Calculated properties

Calculations on electrons in Ruddlesden-Popper Sr2SnO4 (space group I4/mmm) with HSE06+SOC yield a thermoelectric power at 600 K and a carrier density of 1e+18 cm⁻³ of -451 μV/K, a thermoelectric power at 600 K and a carrier density of 1e+19 cm⁻³ of -257 μV/K and a thermoelectric power at 600 K and a carrier density of 1e+20 cm⁻³ of -96 μV/K.